{"compound": "gas-phase oxidative-addition pathway from Ru(C6H6) + NH3 to RuH(C6H6)(NH2)", "method": "ωB97X-D3(BJ) (ωB97X-V for some structures)", "entropy of activation at 298 K and 1 bar relative to the separated reactants on the triplet path [J/(mol K)]": -124.0, "zero-point component of ΔH‡ for the S = 1 pathway vs. separated reactants [kJ/mol]": -5.9}
{"compound": "gas-phase reaction between RhCl(CO)2 and SiH3 yielding Rh(CO)2 and SiH3Cl by abstraction", "method": "ωB97X-D3(BJ)", "activation entropy at 298 K and 1 bar relative to the separated reactants on the doublet surface [J/(mol K)]": -150.2, "change in zero-point energy on going from the free reactants to the doublet transition state [kJ/mol]": 7.5}
{"compound": "the gas-phase silylation InF3 + Si2H6 → In(SiH3)F2 + SiH3F", "method": "ωB97X-D3(BJ)", "S(TS) − S(separated reactants) at 298 K and 1 bar on the singlet spin surface [J/(mol K)]": -163.2, "zero-point energy correction to the activation enthalpy from separated reactants (singlet pathway) [kJ/mol]": 6.5}
{"compound": "the gas-phase reaction H2O + SiCl(OSiH3)3 → HCl + Si(OH)(OSiH3)3", "system": "second reactant: a molecular model of a chloride; surface modeled: silica", "method": "ωB97X-D3(BJ)", "S(TS) − S(separated reactants) at 298 K and 1 bar on the singlet spin surface [J/(mol K)]": -192.0, "zero-point energy correction to the activation enthalpy from separated reactants (singlet pathway) [kJ/mol]": 12.1}
{"compound": "WF6 + SiH2Cl2 → W(SiHCl2)F5 + HF (silylation, gas phase)", "method": "ωB97X-D3(BJ)", "S(TS) − S(separated reactants) at 298 K and 1 bar on the singlet spin surface [J/(mol K)]": -153.7, "zero-point energy correction to the activation enthalpy from separated reactants (singlet pathway) [kJ/mol]": -2.3}
{"compound": "gas-phase conversion of RuCl4 to Ru(CH3O)Cl3 via protonolysis by CH3OH with release of HCl", "method": "ωB97X-D3(BJ)", "remark": "a ground state's spin is unsure", "S(TS) − S(separated reactants) at 298 K and 1 bar on the singlet spin surface [J/(mol K)]": -153.8, "zero-point energy correction to the activation enthalpy from separated reactants (singlet pathway) [kJ/mol]": -7.6}
{"compound": "gas-phase reaction HfCl4 + SiH3OH → Hf(OSiH3)Cl3 + HCl", "system": "second reactant: a molecular model of a lone silanol, in its smallest model; surface modeled: silica", "method": "ωB97X-D3(BJ)", "S(TS) − S(separated reactants) at 298 K and 1 bar on the singlet spin surface [J/(mol K)]": -158.4, "zero-point energy correction to the activation enthalpy from separated reactants (singlet pathway) [kJ/mol]": -7.8}
{"compound": "bimolecular gas-phase addition step NH3 + MoO2Br2 → MoO(NH2)(OH)Br2", "method": "ωB97X-D3(BJ)", "S(TS) − S(separated reactants) at 298 K and 1 bar on the singlet spin surface [J/(mol K)]": -150.9, "zero-point energy correction to the activation enthalpy from separated reactants (singlet pathway) [kJ/mol]": -1.4}